Calculated properties

surface of dried amorphous SiO$_{2}$, with exposed Si atoms under strain and 1.4 free OH per square nanometre, F atom (bonded to Si of the surface) of reacted WF6 (split into F5W (on O) and F (on Si)), coverage 0.69 per nm² by r2SCAN on r2SCAN+rVV10 geometries (remark: one small patch, and a learned potential made the glass; the surface is metastable, as it has a lower form; other products may be lower) → Bader charge on F in the ground state -0.83 e, Bader charge on F in the core-hole state, including the charge of the hole 0.01 e, extra electrons in the adsorbate's Bader volumes with the core hole relative to the ground state (overestimate of charge transfer) 0.14
aqueous cleavage of the Si-O bond of Si((CH2)3NH2)(OH)2-OSiH3 (a cluster model of a low-k film or a silane's monolayer) by HF with H3O⁺, 3 further explicit waters, etchant at 1 mol/L, its parts already together, associative path by PBE0-D3(BJ)/SMD//B3LYP-D4 (remark: this method missed its lab check; in ωB97M-V/SMD it lies below a neighboring minimum, so is no barrier from that side) → G$_{rel}$ of the 2nd TS (H transfer, 25 °C, reference: reactants at infinite separation) -10.0 kJ mol⁻¹
aqueous-phase reaction in which H$_{2}$O$_{2}$ oxidizes the Si-H bond of a Si(GeH$_{3}$)$_{2}$(OH)-H cluster used to model SiGe, 3 further explicit waters, etchant at 1 mol/L, multistep oxidation by LC-ωPBE-D3(BJ)/SMD//B3LYP-D4 (remark: this method missed its lab check; the change with temperature is unreliable) → common logarithm of the transition-state theory (TST) rate per bond per second in 1 molar etchant at 80 °C -9.1
SiMe3Cl adsorbed on Si(111), with one CH3 on each top Si atom, coverage 0.87 per nm², intact by HSE06-D3//r2SCAN+rVV10 (remark: not checked against measurements) → adsorption energy E$_{ads}$ (negative = exothermic) -0.34 eV
otherwise H-covered 4H-SiC(0001) with bilayer steps, reaction H2(g) + Cl* → H* + HCl(g) (exchange with a surface group; the two bonds swap partners) at a surface C atom at a step's edge, a neighbouring C bears H, 2.62 nm² cell by HSE06-D3(BJ)//r2SCAN+rVV10 with a ωB97M-V cluster correction (remark: not checked against measurements; other bonds change too) → barrier height referenced to the adsorbed state 3.05 eV, apparent activation energy (TS relative to the separated reactants) 2.98 eV, reverse barrier height with respect to the products in their adsorbed state 4.38 eV
hexagonal gallium nitride, Ga-vacancy-assisted migration of Ga-site Zr, path: the lowest for long-range travel, charge -2 by DFT (PBEsol) (remark: a rival form or path lies close; not checked against measurements) → pressure derivative of the migration barrier, dE_m/dP 3.5 Å3, slope of migration energy vs. tensile biaxial strain in the (001) plane 61 meV/%, minimum strain derivative of the migration barrier over orientations, uniaxial stress along [100] (tensile strain positive) 12 meV/%, highest change in migration barrier per unit tensile strain over all orientations, uniaxial stress along [100] 29 meV/%
*CH$_{2}$NC(CH$_{3}$)NC + *O → *CHNC(CH$_{3}$)NC + *OH on Co(0001) by r2SCAN+rVV10//rev-vdW-DF2 (remark: the same calculation in rev-vdW-DF2 missed its lab check; its magnetic state may differ from rev-vdW-DF2's) → ΔE‡ from the separately adsorbed reactants 1.00 eV
RhCp(CO)2 adsorbed on Rh(111) precovered with 5.1 H per nm², 1.57 nm² cell by rev-vdW-DF2 (remark: this method missed its lab check on clean surfaces) → E$_{ads}$ (negative if bound) -3.13 eV
model 2 of the a-SiO$_{2}$/a-InGaZnO$_{4}$ interface with a nearby oxygen vacancy, 0.5 Å into the amorphous InGaZnO4 from interface 2, total charge 0, reaction: among the atoms of the O vacancy + H2, a step that breaks In-Si, Zn-O and H-H and forms In-O, In-O, In-O, In-H, Zn-O, Zn-O and Si-H by r2SCAN+rVV10 (remark: one path at one site in one model; not checked against measurements) → initial-state energy, E$_{IS}$, with the lone neutral site and H$_{2}$ in the gas phase as the energy zero 0.24 eV, final-state energy relative to the isolated neutral site and gas-phase H$_{2}$ -0.75 eV
Ga on Hf's site near the interface of amorphous HfO2 on amorphous InGaZn4O7, 0.7 Å into the amorphous HfO2 from interface 1, at a site bonded to 5 O by TASK (remark: one site in one model; the same calculation in HSE06 missed its lab check) → effective correlation energy U_eff at charge state 0 -0.24 eV
a-HfO$_{2}$-coated a-SiO$_{2}$, O vacancy with added F (charge -1; 1.6 Å into the amorphous HfO2 from the interface; nearest its centre are F at 0.0 Å, Hf at 2.1 Å and Hf at 2.2 Å) in a stack by PBEsol on HSE06 geometries (remark: atoms' shifts narrowly missed their lab check; one small model of the interface; includes a wider rearrangement of the stack; atoms move off their sites) → defect-induced initial-state ΔE$_{B}$(Hf 4f) for one atom at a distance of 2.6 Å from the defect center -0.04 eV, defect-induced initial-state ΔE$_{B}$(O 1s) for one atom at a distance of 2.7 Å from the defect center -0.44 eV, defect-induced initial-state ΔE$_{B}$(O 1s) for one atom at a distance of 2.8 Å from the defect center -0.37 eV, defect-induced initial-state ΔE$_{B}$(O 1s) for one atom at a distance of 2.9 Å from the defect center -0.42 eV, defect-induced initial-state ΔE$_{B}$(Hf 4f) for one atom at a distance of 3.2 Å from the defect center -0.50 eV, defect-induced initial-state ΔE$_{B}$(O 1s) for one atom at a distance of 3.3 Å from the defect center -0.10 eV
gas-phase reaction CuCp → Cu + Cp by r2SCAN-D4//PBE0-D3(BJ) (remark: not checked against measurements) → ΔH$_{diss}$(298 K) of the bond 219.8 kJ mol⁻¹
NiCl2(10-14), ligand transfer Cl* + Al(CH3)3 → CH3* + AlCl(CH3)2, which hands CH3 to a top Ni atom (originally bonded to 5 Cl), 1.44 nm² cell by r2SCAN+rVV10 (remark: its electronic state is in doubt; the product has a lower form) → ZPE(separated products) − ZPE(separated reactants) 0.00 eV
Mo (110), bare, reaction Si(nBu)(OH)3 → Si(nBu)(OH)2* + OH* (Si(nBu)(OH)3 = butyltrihydroxysilane), 1.12 nm² cell by optB88-vdW//r2SCAN+rVV10 (remark: not checked against measurements) → reaction energy from the separated reactants to the adsorbed products, with the surface annealed -2.30 eV
gas-phase reaction Bi(OtBu)3 + NH3 → Bi(NH2)(OtBu)2 + tBuOH by PBE0-D3(BJ) (remark: not checked against measurements) → enthalpy of reaction at 298 K 32.4 kJ mol⁻¹, entropy of reaction at 298 K and 1 bar 42 J/(mol K)
monoclinic P21/c Hf$_{0.75}$Zr$_{0.25}$O$_{2}$ with 3.12% cation-site Ba doping and 1.56% of O sites vacant for charge compensation, stress-free, one quasi-random Hf23Zr8BaO63 cell by HSE06 hybrid DFT (remark: not checked against measurements) → shortest pseudocubic lattice parameter 5.137 Å, intermediate pseudocubic lattice constant 5.209 Å, longest pseudocubic lattice parameter 5.315 Å
P42/nmc tetragonal ZrO$_{2}$, Dy on 12.5% of cation sites, compensating O vacancies on 3.12% of O sites, stress-free, one quasi-random Zr28Dy4O62 cell by DFT-LDA (remark: the same calculation in r2SCAN+rVV10 missed its lab check; a more distorted form of the stress-free polar phase is lower) → ΔE vs. Pca2_1 -72.6 meV per formula unit
planar-constrained hexagonal h-AlN doped with Ge on 12.5% of cation sites and charge-balanced by 4.17% cation vacancies, stress-free, one quasi-random Al40Ge6N48 cell by HSE06 on r2SCAN+rVV10 geometries (remark: this method missed its lab check) → calculated electronic band gap (counting any defect levels) 3.82 eV
scandium–cesium neutral-atom pair in isolation, lowest electronic state found, positive if the Cs end is positive by scalar-relativistic r2SCAN → electric dipole moment μ(r = 0.25 Å) 1.30 D, electric dipole moment μ(r = 0.3 Å) 2.26 D, electric dipole moment μ(r = 0.35 Å) 0.22 D, electric dipole moment μ(r = 0.4 Å) -2.09 D, electric dipole moment μ(r = 0.45 Å) -1.85 D, electric dipole moment μ(r = 0.5 Å) -1.04 D
α-alumina [R-3c, No. 167], H$_{i}$, net spin 0 μB at charge +1 and 1 μB at charge 0 by DD-r2SCAN + one-dimensional multiphonon theory with HSE06 coupling (remark: one charge is never the lowest (negative U); one vibration describes it poorly; from an extrapolated curve; other routes probably dominate; such values missed their lab check badly, and real capture can be far faster) → electron trapping cross-section at 300 K, direct multiphonon mechanism, trap charge +1 before capture 1.1e-15 cm²
substitutional Ta on one Al site 4.0 Å below the Al-terminated Al$_{3}$Ti(110) surface by BEEF-vdW on rescaled rev-vdW-DF2 geometries (remark: the same calculation in rev-vdW-DF2 missed its lab check on pure metals) → energy to replace one aluminum atom with tantalum using the elemental solids as reservoirs 0.63 eV
beta-gallium oxide, Au$_{Ga}$, charge 0, on the Ga site with 6 O at 1.94 to 2.07 Å, atom: Au with 6 O at 2.00 to 2.49 Å, part of the defect by r2SCAN meta-GGA → ground-state Bader charge of Au 1.21 e
the reaction BOC(CH3)(CHC(CH3)(O))* → acac* + B* on Ru(10-11), acac: acetylacetonate by r2SCAN+rVV10//rev-vdW-DF2 (remark: not checked against measurements) → reaction energy E$_{rxn}$, non-interacting separate adsorbates -0.27 eV
subsurface C_i in TiSi$_{2}$(111) (C54 phase, Si termination), axes a < b < c, 1.5 C atoms/nm², most stable site 2.15 to 4.3 Å deep by rev-vdW-DF2 (remark: this method missed its lab check on pure metals; the clean surface is partly reconstructed; reference state: a host atom moved far off its site) → E$_{rel}$ with respect to C_ads 1.40 eV
amorphous Si4O5N2, reaction Si-O + NH3 → Si-NH2 + H-O of one molecule with one Si-O bond, at one 1.61 Å bond picked as typical, with the attacked Si bonded to 3 O and 1 N, and the leaving O to 2 Si at an angle of 131° to the bond by r2SCAN+rVV10 (remark: not checked against measurements; a learned potential made the glass) → energy of the unreacted molecule adjacent to the bond vs. the isolated molecule and guest-free glass 0.06 eV
the intermediate in the aqueous cleavage of the B-O bond of [B(OH)2F-OSiH3]⁻ (a cluster model of borosilicate glass) by water, 3 further explicit waters, in pure water, dissociative path; at this point: with the bond broken and nothing in its place by ωB97M-V/SMD//B3LYP-D4 → intrinsic atomic orbital (IAO) charge on the B center 1.04 e, q$_{IAO}$(leaving O) -1.02 e
La-doped layered hexagonal AlN (16.7% of cation sites, layers held flat), clamped to the wurtzite phase's (0001) plane at 0% biaxial strain, one quasi-random Al40La8N48 cell by DFT (PBEsol) (remark: not checked against measurements) → energy relative to the wurtzite film 410.5 meV per formula unit
gas-phase reaction MoF6 + cyclo[NHSiH2NHSiH2] → Mo(NHSiH2NHSiH2F)F5, second reactant: a molecular model of a silazane ring of two Si; surface modeled: silicon nitride by ωB97X-D3(BJ) (remark: a structure keeps a stray imaginary mode) → entropy of activation at 298 K and 1 bar (singlet pathway, from separated reactants) -185.4 J/(mol K), ZPVE term in the enthalpy barrier for the singlet channel with respect to infinitely separated reactants 12.3 kJ mol⁻¹
gas-phase electron-impact dissociative ionization e + ReOF → ReF⁺ + O + 2e by CCSD(T)//ωB97X-D3(BJ) (remark: not checked against measurements; a large triples correction) → thermochemical reaction threshold ΔE(0 K) 14.87 eV
tetragonal Lu$_{2}$Cu$_{2}$In [P4/mbm, No. 127], r2SCAN structure by LAK → G/A (ballistic) across (001) 0.752 ×10¹⁵ S/m², G/A (ballistic) across (100) 0.447 ×10¹⁵ S/m², G/A (ballistic) across (110) 0.426 ×10¹⁵ S/m², G/A (ballistic) across (101) 0.750 ×10¹⁵ S/m², G/A (ballistic) across (111) 0.729 ×10¹⁵ S/m²
wurtzite zinc oxide, nearest-neighbor S$_{O}$–Sn$_{Zn}$ pair, charge +2, C3v symmetry by r2SCAN meta-GGA (remark: further local modes may be missing) → mean separation of the defect's sulfur atom from 3 neighbouring zinc atoms 2.289 Å, total spin magnetic moment 0 μ_B
one F atom replacing one O atom in amorphous In-Ga-Zn oxide (In:Ga:Zn atomic ratio 1:3:2), at an O site originally bonded to Ga at 1.85 Å, In at 2.06 Å, In at 2.12 Å, Zn at 2.47 Å, Fermi level at the conduction band minimum, against ½F2 and ½O2 by r2SCAN meta-GGA (remark: a learned potential made the glass; not checked against measurements; one site in one model) → formation energy in charge state +1 -0.51 eV